According to MACE-MPA-0 (machine-learned potential), the (100) surface plane of ordered In0.8Al0.2P0.2Sb0.8 [#44] (6.7-Å-thick slab) has a specific surface energy of 0.39 J/m2.
According to r2SCAN+SOC, the (001) surface plane of TaPt [#51] (5.0-Å-thick slab) has a specific surface energy of 2.42 J/m2.
At the HSE06 level, the (110) surface plane of Nb5S2 [#139] (11.8-Å-thick slab) (remark: doubtful: it includes the strain energy of another functional's geometry) shows a specific surface energy of 1.59 J/m2.
According to r2SCAN+SOC, the (101) surface plane of Y5AgIn4 [#123] (10.5-Å-thick slab) has a specific surface energy of 1.25 J/m2.
At the r²SCAN level, the (110) surface plane of Fe2HfF8 [#121] (7.0-Å-thick slab) shows a specific surface energy of 0.70 J/m2.
At the r²SCAN level, the (10-10) surface plane of CeSn [#194] (7.5-Å-thick slab) shows a specific surface energy of 0.71 J/m2.
At the SevenNet-l3i5 (machine-learned potential) level, the (10-10) surface plane of FeCo3 [#164] (8.5-Å-thick slab) shows a specific surface energy of 2.15 J/m2.
At the PET-OMat-S (machine-learned potential) level, the (100) surface plane of TiCoGe [#62] (6.1-Å-thick slab) shows a specific surface energy of 1.98 J/m2.
According to HSE06, the (010) surface of Ga2Al3As5 [Cm] (6.0 Å film) has a specific surface energy of 0.81 J/m2.
At the MACE-MPA-0 (machine-learned potential) level, the (100) surface plane of Ti5PtZn2 [#139] (7.6-Å-thick slab) shows a specific surface energy of 1.60 J/m2.
According to r²SCAN, the (10-11) surface plane of CoIn [#191] (10.4-Å-thick slab) has a specific surface energy of 1.33 J/m2.
At the PET-MAD-S 1.6 (machine-learned potential) level, the (010) surface of K2PbSeTe [P21/m] (6.8 Å film) shows a specific surface energy of 0.26 J/m2.